{"formula": "Mn1 Pb15 S48", "sg": "P1, triclinic", "xc": "r2SCAN+rVV10", "ρ [g cm⁻³]": 4.78, "energy above the convex hull of competing phases [meV per atom]": 89, "atomization energy per atom [eV/atom]": 3.35}
{"formula": "Li7NbO6", "sg": "R3", "xc": "r2SCAN+rVV10", "ρ [g cm⁻³]": 3.09, "energy above the convex hull of competing phases [meV per atom]": 42, "atomization energy per atom [eV/atom]": 4.85}
{"formula": "Co1 O3 Y1", "sg": "Pnma, orthorhombic", "xc": "r2SCAN+rVV10", "ρ [g cm⁻³]": 6.42, "energy above the convex hull of competing phases [meV per atom]": -25, "atomization energy per atom [eV/atom]": 6.25}
{"formula": "Ca1 O3 Sn2", "sg": "Pnma, orthorhombic", "xc": "r2SCAN", "ρ [g cm⁻³]": 5.12, "energy above the convex hull of competing phases [meV per atom]": 133, "atomization energy per atom [eV/atom]": 4.78}
{"formula": "N2 S3 Sc4", "sg": "C2/m, monoclinic", "xc": "r2SCAN", "ρ [g cm⁻³]": 3.22, "energy above the convex hull of competing phases [meV per atom]": 43, "atomization energy per atom [eV/atom]": 5.99}
{"formula": "Ce2 Gd1 Si2", "sg": "P4/mbm, tetragonal", "xc": "r2SCAN", "ρ [g cm⁻³]": 6.35, "energy above the convex hull of competing phases [meV per atom]": 18, "atomization energy per atom [eV/atom]": 4.95, "total density of states (TDOS) at EF [per eV per atom]": 1.10}
{"formula": "chalcopyrite AuInSe2", "xc": "r2SCAN+rVV10", "ρ [g cm⁻³]": 7.17, "energy above the convex hull of competing phases [meV per atom]": 107, "atomization energy per atom [eV/atom]": 3.30, "total density of states (TDOS) at EF [per eV per atom]": 0.01}
{"formula": "Be1 La12 Ni23 Rh36", "sg": "P-6m2, hexagonal", "xc": "PBEsol", "ρ [g cm⁻³]": 9.93, "energy above the convex hull of competing phases [meV per atom]": 16, "total density of states (TDOS) at EF [per eV per atom]": 0.98}
{"formula": "Bi2 La2 O12 Ti3", "sg": "Pc, monoclinic", "xc": "r2SCAN", "ρ [g cm⁻³]": 7.04, "energy above the convex hull of competing phases [meV per atom]": -16, "atomization energy per atom [eV/atom]": 6.19}
{"formula": "CsBiS2", "sg": "R-3m", "xc": "r2SCAN+rVV10", "ρ [g cm⁻³]": 5.60, "energy above the convex hull of competing phases [meV per atom]": -27, "atomization energy per atom [eV/atom]": 3.30}
{"formula": "BaZr2F10", "sg": "C2/c", "xc": "r2SCAN", "ρ [g cm⁻³]": 4.24, "energy above the convex hull of competing phases [meV per atom]": 14, "atomization energy per atom [eV/atom]": 5.82, "expt.": "BaZr2F10 (β): density 4.35 g/cm³"}
{"formula": "Mg1 Si1", "sg": "Cmcm, orthorhombic", "xc": "r2SCAN", "ρ [g cm⁻³]": 2.34, "energy above the convex hull of competing phases [meV per atom]": 144, "atomization energy per atom [eV/atom]": 3.20, "total density of states (TDOS) at EF [per eV per atom]": 0.31}